Compound & Space group & Case & Functional & Remark & Static dielectric constant ε$_{0}$ & observed \\
\hline
orthorhombic lanthanum lutetium oxide & - & +2% (001) biaxial strain & DFT (r2SCAN) & - & 32.7 & unstrained LaLuO3 (perovskite, Pnma): static permittivity = 22 (single crystal) \\
cubic calcium pyrotantalate & Fd-3m & uniaxial [111] strain of -1.5% & DFT (r2SCAN) & - & 63.8 & unstrained Ca2Ta2O7 (monoclinic weberite polytype): static permittivity = 22.6 (ceramic, microwave frequency, corrected for porosity) \\
trigonal NaIrS$_{2}$ & P-3m1 & - & DFT (PBEsol) & doubtful & 12.3 & - \\
Li2BeSiTe4 & I-4 & at 6 GPa & r2SCAN+D3(BJ)-ATM & - & 8.0 & - \\
monoclinic Rb$_{2}$H$_{2}$Te & C2/c & -0.8% (100) biaxial strain & DFT (r2SCAN) & - & 5.8 & - \\
tetragonal Al$_{2}$CS & P-4m2 & - & DFT (PBEsol) & - & 10.8 & - \\
tetragonal B$_{2}$NP & I-42d & - & DFT (PBEsol) & - & 9.1 & - \\
rhombohedral LuAlB$_{2}$O$_{6}$ & R-3 & - & DFT (r2SCAN) & - & 10.6 & - \\
LaY3O6 & R3 & - & DFT (PBEsol) & - & 17.9 & - \\
monoclinic ordered Na$_{1.5}$Li$_{0.5}$SrO$_{2}$ & Cm & +2% equibiaxial strain in (100), other strain components zero & DFT (r2SCAN) & - & 14.6 & - \\
rhombohedral LaScIn$_{2}$O$_{6}$ & R-3 & uniaxial [11-20] strain of -0.8% & DFT (r2SCAN) & - & 15.2 & - \\
rhombohedral Na$_{2}$LaTlI$_{6}$ & R3 & at 1 GPa & DFT (r2SCAN) & - & 7.9 & - \\
B1 strontium oxide & - & +1.6% equibiaxial strain in (001), other strain components zero & DFT (PBEsol) & - & 22.2 & unstrained SrO (Fm-3m): static permittivity = 13 \\
monoclinic ordered MgZnSn$_{0.5}$Ge$_{0.5}$O$_{4}$ & C2/m & - & DFT (r2SCAN) & - & 10.1 & - \\
tetragonal ordered ZnSn$_{0.5}$Si$_{0.5}$N$_{2}$ & I-4 & +2% equibiaxial strain in (001), other strain components zero & r2SCAN+D3(BJ) & - & 11.2 & - \\
trigonal KPtO$_{6}$I & P312 & - & DFT (r2SCAN) & - & 6.8 & - \\
rhombohedral Cs$_{4}$HgP$_{2}$ & R-3m & - & DFT (PBEsol) & doubtful & 9.3 & - \\
orthorhombic SbInO$_{3}$ & Pna2$_{1}$ & - & DFT (PBEsol) & - & 41.4 & - \\
tetragonal silver tetraiodozincate & I-4 & - & DFT (r2SCAN) & - & 6.6 & - \\
La2CdPbO4Br2 & Amm2 & - & DFT (PBEsol) & - & 17.5 & - \\
monoclinic ordered Cs$_{0.5}$K$_{0.5}$HS & Pm & +1% (100) biaxial strain & DFT (PBEsol) & - & 9.6 & - \\
monoclinic silver indium sulfide & C2/m & - & DFT (PBEsol) & doubtful: it relaxed to a cell whose proportions differ from the given one's by over 8% & 10.9 & - \\
AlInWO6 & P312 & - & DFT (PBEsol) & - & 28.2 & - \\
orthorhombic BAl$_{3}$P$_{3}$Sb & Amm2 & - & DFT (PBEsol) & doubtful & 11.7 & - \\